Computed values

| Compound | Theory | Remark | Result |
|---|---|---|---|
| surface step cyclo[CH(SiCl)CHCHCHCH]* → cyclo[CH(Si)CHCHCHCH]* + Cl* on the Ni-terminated δ-Ni2Si(100) surface, axes b < a < c | harmonic transition-state theory on r²SCAN+rVV10//rev-vdW-DF2 | the same calculation in rev-vdW-DF2 missed its lab check on barriers; no saddle, as the path falls straight to the products | base-10 logarithm of the forward reaction rate constant in s⁻¹ at 200 °C 12.2; base-10 logarithm of the forward reaction rate constant in s⁻¹ at 300 °C 12.2; base-10 logarithm of the forward reaction rate constant in s⁻¹ at 400 °C 12.2; log₁₀(k_−1/s⁻¹), reverse step, per site with θ = 1 for each reacting adsorbate, T = 300 °C 8.5 |
| BCl2* dissociation to BCl* + Cl* at the (111) surface of nickel | harmonic transition-state theory on rev-vdW-DF2 | this method missed its lab check on barriers | base-10 logarithm of the forward reaction rate constant in s⁻¹ at 200 °C 11.4; base-10 logarithm of the forward reaction rate constant in s⁻¹ at 300 °C 11.5; base-10 logarithm of the forward reaction rate constant in s⁻¹ at 400 °C 11.7; log₁₀(k_−1/s⁻¹), reverse step, per site with θ = 1 for each reacting adsorbate, T = 300 °C 3.9 |
| bond scission in HfCl2* yielding HfCl* + Cl* on Si-terminated HfSi(210) (axes chosen so that b < c < a) | harmonic transition-state theory on r²SCAN+rVV10//rev-vdW-DF2 | the same calculation in rev-vdW-DF2 missed its lab check on barriers | base-10 logarithm of the forward reaction rate constant in s⁻¹ at 200 °C -2.7; base-10 logarithm of the forward reaction rate constant in s⁻¹ at 300 °C 0.1; base-10 logarithm of the forward reaction rate constant in s⁻¹ at 400 °C 2.1; log₁₀(k_−1/s⁻¹), reverse step, per site with θ = 1 for each reacting adsorbate, T = 300 °C 10.3 |
| *Al(CH3)3Cl + *RhCl2 → *Al(CH3)2Cl + *Rh(CH3)Cl2 on the mixed Al/Rh-terminated RhAl(110) surface | harmonic transition-state theory on optB88-vdW//rev-vdW-DF2 | the same calculation in rev-vdW-DF2 missed its lab check on barriers; a pose with a barely broken bond is lower; the saddle is only one stage's, and another may be higher; DFT didn't follow the whole path | log₁₀(k1/s⁻¹), forward step, per site with θ = 1 for each adsorbed reactant, T = 200 °C 8.3; log₁₀(k1/s⁻¹), forward step, per site with θ = 1 for each adsorbed reactant, T = 300 °C 9.3; log₁₀(k1/s⁻¹), forward step, per site with θ = 1 for each adsorbed reactant, T = 400 °C 9.9 |
| the reaction Mo((CH3)3CN)N* → MoN* + (CH3)3CN* on Mo/N-terminated β-Mo2N(001) | harmonic transition-state theory on optB88-vdW//rev-vdW-DF2 | the same calculation in rev-vdW-DF2 missed its lab check on barriers; the program warned about an electronic state | base-10 logarithm of the forward reaction rate constant in s⁻¹ at 200 °C 2.6; base-10 logarithm of the forward reaction rate constant in s⁻¹ at 300 °C 4.3; base-10 logarithm of the forward reaction rate constant in s⁻¹ at 400 °C 5.5 |
| AlCl_ads + H_ads → Al_ads + HCl_ads on aluminum-terminated Al3Ti(110) | harmonic transition-state theory on optB88-vdW//rev-vdW-DF2 | the same calculation in rev-vdW-DF2 missed its lab check on barriers | log₁₀(k1/s⁻¹), forward step, per site with θ = 1 for each adsorbed reactant, T = 200 °C -7.1; log₁₀(k1/s⁻¹), forward step, per site with θ = 1 for each adsorbed reactant, T = 300 °C -3.5; log₁₀(k1/s⁻¹), forward step, per site with θ = 1 for each adsorbed reactant, T = 400 °C -0.9; log₁₀(k_−1/s⁻¹), reverse step, per site with θ = 1 for each reacting adsorbate, T = 300 °C 9.5 |
| elementary step MoF3* + * → MoF2* + F* on Mo5Si3(110) with Si termination | harmonic transition-state theory on r²SCAN+rVV10//rev-vdW-DF2 | the same calculation in rev-vdW-DF2 missed its lab check on barriers | base-10 logarithm of the forward reaction rate constant in s⁻¹ at 200 °C 11.1; base-10 logarithm of the forward reaction rate constant in s⁻¹ at 300 °C 11.4; base-10 logarithm of the forward reaction rate constant in s⁻¹ at 400 °C 11.7; log₁₀(k_−1/s⁻¹), reverse step, per site with θ = 1 for each reacting adsorbate, T = 300 °C 7.9 |
| reaction W(Cp)* + H* → W* + CpH* on W(110) | harmonic transition-state theory on r²SCAN+rVV10//rev-vdW-DF2 | the same calculation in rev-vdW-DF2 missed its lab check on barriers; the saddle is only one stage's, and another may be higher; DFT didn't follow the whole path | log₁₀(k1/s⁻¹), forward step, per site with θ = 1 for each adsorbed reactant, T = 200 °C -6.4; log₁₀(k1/s⁻¹), forward step, per site with θ = 1 for each adsorbed reactant, T = 300 °C -3.3; log₁₀(k1/s⁻¹), forward step, per site with θ = 1 for each adsorbed reactant, T = 400 °C -1.0; log₁₀(k_−1/s⁻¹), reverse step, per site with θ = 1 for each reacting adsorbate, T = 300 °C 4.0 |